* cementite (Fe3C) [Pnma]: PBE0 enthalpy of formation 0.24 eV per atom [experiment: formation enthalpy 5.8 kcal/mol, or 0.0629 eV/atom (α, 298 K)]
* monoclinic cesium dihydrogen phosphate [P21/m]: r2SCAN longitudinal sound speed 3.41 km s⁻¹, transverse sound speed cT 1.80 km s⁻¹, θ_Debye 234 K